Computed values

1. SnNbO₄ [Cm, #8], Bi substitutional on Sn: the study of a defect (r2SCAN, against HSE06's band edges) ΔE_f of the defect at midgap under optimal growth conditions for its formation -0.79 eV
2. IrN₂ [P2₁/c, #14], interstitial Mg atom: the study of a defect (r2SCAN, against HSE06's band edges) ΔE_f of the defect at midgap under optimal growth conditions for its formation 6.59 eV, formation energy of the interstitial with the Fermi level at midgap, referenced to the pure element 5.05 eV
3. Sr₂La₂O₅ [Cmce, #64], O interstitial: the study of a defect (r2SCAN, against HSE06's band edges) ΔE_f of the defect at midgap under optimal growth conditions for its formation 0.61 eV, formation energy of the interstitial with the Fermi level at midgap, referenced to the pure element -0.49 eV
4. AgMg₂AlTe₄ [I-42m, #121], interstitial Na atom: the study of a defect (r2SCAN+rVV10, against HSE06's band edges) ΔE_f of the defect at midgap under optimal growth conditions for its formation 1.27 eV, formation energy of the interstitial with the Fermi level at midgap, referenced to the pure element -0.41 eV